DFT results

| Compound | Method | Remark | Computed insulator gap [eV] |
|---|---|---|---|
| amorphous Ta₀.₇Ga₀.₃O₂.₂/4H-SiC stack | dielectric-dependent PBE0 | a learned potential made the glass | 6.054 |
| amorphous Hf0.8Si0.2O2 on InGaAs2 | dielectric-dependent PBE0 | a learned potential made the glass; this method failed its lab check | 6.599 |